formula, space group, case, functional, remark, result
AlCuNb, I4mm, -, PET-OMat-S (machine-learned potential), -, average volume per atom 15.0 Å3/atom
VTe4(100), P4/mcc, film thickness 6.4 Å, PBEsol+DMFT, -, maximum long-time d-shell magnetic moment in the paramagnetic phase 0.399 μ_B; max. d-shell μ_inst 1.918 μ_B; effective mass enhancement 1.165
Au2Ag3, -, "(0001) film, about 12 Å thick ({111} on the underlying cubic axes), with Pd for the outermost Ag", DFT-PBEsol, doubtful, WF 5.34 eV
Sn2Cd2PSb3, C2, "Bi substituting for Cd (BiCd), dopant: Bi, 12.5%", DFT (LDA), -, calculated HOMO-LUMO gap 0.000 eV
LaMg2Si2, P4/mmm, -, optB88-vdW, -, average DOS within approximately ±0.4 eV of the Fermi level 0.297 states/eV per atom
Sr2CN2F2, P-3m1, "(11-20) surface, 4.0 Å film", HISS, -, E_vac − E_CBM 1.12 eV
Mg6Se4TeS, Cm, -, DFT-PBEsol, -, m_e* 0.20 m_e
SnGe4SiN8, F-43m, "neutral O interstitial, 28-atom cell, from the pure elements", DFT (LDA), doubtful: it includes the strain energy of another functional's geometry, E_form -0.07 eV
Y2PdGa2, C2/m, "(010) surface, 8.6 Å film", DFT-PBEsol, -, WF 3.66 eV
Mo2S2SeTe, Pm, -, rVV10, -, average volume per atom 21.3 Å3/atom
211 MAX phase AlNb2C, -, "Mn substituting for Al (MnAl), 1-in-8 replacement", DFT-HSE06, -, substitution energy 1.18 eV
MoPd6Zn, P4/mmm, "W substituting for Mo, 1 in 4", GAM, -, substitution energy 0.17 eV
PbAt2, R-3m, -, LAK, -, m_e* 0.21 m_e
Al2CrNb3C2, P3m1, -, HSE12, -, average DOS within approximately ±0.4 eV of the Fermi level 0.269 states/eV per atom
Zn5Cd2MgO8, Pm, -, DD-r²SCANH, -, calculated largest eigenvalue gap in the neighborhood of the Fermi level 2.538 eV; calculated HOMO-LUMO gap 2.538 eV
HfSn2S2Te4, Cm, -, rev-vdW-DF2, -, average DOS within approximately ±0.4 eV of the Fermi level 0.450 states/eV per atom
AlPd6La2, -, "film, in (10-10) orientation,, slab thickness of about 10 Å, indexed in the ordered cell, La atoms nearest the surface replaced with Lu", DFT-PBEsol, -, calculated bandgap 0.00 eV
Pt2SnSb3, Pm, "neutral Pt vacancy (next to 5 Sb and 1 Sn), 24-atom cell", DFT-HSE06, -, average DOS within approximately ±0.4 eV of the Fermi level 0.303 states/eV per atom
TiZr3S8, -, "neutral Zr vacancy (VZr) in a sheet, 36-atom cell, chemical potentials of the pure elements", DFT-r2SCAN, -, E_form 7.03 eV
Cu10MgSr, Pmmm, "neutral Cu self-interstitial (Cu_i), 24-atom simulation cell", DFT-PBEsol, -, average DOS within approximately ±0.4 eV of the Fermi level 0.336 states/eV per atom
CoIrLa6(10-10), R-3, film thickness 5.9 Å, DFT-PBEsol, -, WF 2.65 eV
GaZnAg3Mg(100), P2_1/m, film thickness 14.8 Å, DFT-r2SCAN, -, WF 4.11 eV
Ga2TeSe, C2/m, "sheet, 2 layers", MS0, -, hole effective mass m_h* harmonically averaged over directions 1.997 m_e
AuCa2Sr, Pnma, -, PET-MAD-S 1.6 (machine-learned potential), -, shear modulus (VRH average) 7.26 GPa; Hill-averaged Young's modulus 19.71 GPa; VRH Poisson's ratio 0.358; polycrystalline longitudinal sound velocity 2.752 km/s; transverse acoustic velocity v_T in polycrystalline form 1.296 km/s; θ_D^el 132.7 K
Hf4CN3(10-10), P-3m1, film thickness 8.2 Å, DFT-HSE06, -, average DOS within approximately ±0.2 eV of the Fermi level 0.274 states/eV per atom
Ba3IrO6, C2/m, "(010) surface, 12.0 Å film", DFT-r2SCAN, not the ground state, magnetic moment 0.30 Bohr magnetons per atom
Zn2Ir2LaB, P4/mmm, -, HSEsol, -, average DOS within approximately ±0.4 eV of the Fermi level 0.228 states/eV per atom
Y4O, Pm-3m, "Hf substituting for Y (HfY) (12-fold site), 1-in-32 replacement", SG4, doubtful: it includes the strain energy of another functional's geometry, substitution energy 0.22 eV
HfCu4Zn4, I4/mmm, -, r²SCAN+SOC, -, average DOS within approximately ±0.2 eV of the Fermi level 0.289 states/eV per atom
ZrV3C4, R-3m, -, PBEsol+DMFT, -, maximum long-time d-shell magnetic moment in the paramagnetic phase 0.143 μ_B; max. d-shell μ_inst 1.734 μ_B
Cu2Ga2SeTe3, C2, "neutral Se vacancy, 32-atom cell, from the pure elements", DFT-PBEsol, -, E_form 2.64 eV
Li2RbSbBr6, R-3, -, EV93, -, ε_∞ (isotropic average) 3.261; long-wavelength index of refraction (isotropic average) 1.806; Δn (n_e − n_o) -0.230